SrSb2SnO6 (space group R3), at 4 GPa by mTASK -> calculated band gap 3.88 eV
barium digermanide (BaGe2) (space group No. 166) by rev-vdW-DF2 (remark: doubtful: it includes the strain energy of another functional's geometry) -> formation energy -0.46 eV per atom